HSE06 gives the cross-layer O_SeV_Se complex in suspended monolayer 2H-WSe2 (remark: the carrier is lower when delocalised; such values missed their lab check) a charge-state transition level (+/0) referenced to the VBM of -0.39 eV, a charge-state transition level (+/0) under the CBM of 2.47 eV and an absolute (+1/0) transition level (vacuum level = 0) of -5.86 eV.
r2SCAN with HSE06 band edges gives Ag on Sn's site in rutile SnO2 (space group P42/mnm) (remark: less sure for a partly filled d or f shell; the host's gap may be too narrow) a charge-state transition level (+/0) referenced to the VBM of 1.21 eV, a charge-state transition level (+/0) under the CBM of 1.65 eV, a charge-state transition level (0/−) referenced to the VBM of 1.82 eV and a charge-state transition level (0/−) under the CBM of 1.04 eV.